First-principles data

compound; space group; case; functional; remark; result
SnIr2Si; No. 59; -; r²SCAN; -; computed band gap E_g 0.00 eV
tetragonal double perovskite WZnSr2O6; -; -; r²SCAN; -; magnetic moment 0.00 μB/atom
TaNbO4; C2/m; -; HSE; without LO-TO splitting; ω_max(Γ) 923 cm^-1
SrCrF4; I4/mcm; -; HSE; -; "Λ at κ_cum/κ_L = 0.5 (HSE06 phonon BTE, 300 K) 24.1 nm; HSE06-BTE ratio of four-phonon to total scattering for heat-conducting modes at T = 300 K 11.7 %; HSE06 isotope effect P = κ_pure/κ_nat − 1 on the lattice thermal conductivity at 300 K 0.12 %"
Al2Cu2TeSe3; No. 5; -; HSE; -; computed E_g^dir 2.09 eV
Ni4Cu3Si; I4/mmm; -; r²SCAN; -; "rms group velocity of electrons at the Fermi energy 5.54 10⁵ m/s; plasma frequency for light polarized along a 4.79 eV; ħω_p,b 4.79 eV; ω_p,c 6.43 eV"
Co4Nb4Si7(101); No. 139; treated as non-magnetic; r²SCAN; -; surface formation energy 2.46 J/m²
InZnAsSe; No. 160; -; DD-RSH-CAM with spin-orbit coupling; -; computed band gap E_g 1.10 eV